Computed values

formula; symmetry; functional; volume per atom [Å3/atom]
Li1 Nd1 O1 S1; P4/nmm, #129; MACE-MPA-0 (machine-learned potential); 16.9